Simulation summary

Task: estimate the DFT-r2SCAN result for Ru on Dy's site in Dy2O3 in Ia-3 (on the 8a site with 6 O neighbours at a mean 2.28 Å) (remark: the spin is unsure).
Answer: unpaired electrons outside 4f shells (charge -3) 2